DFT results

LDA run on As3Mn4Na4P in No. 99 finished: calculated lowest direct band-gap energy E_dir = 0.404 eV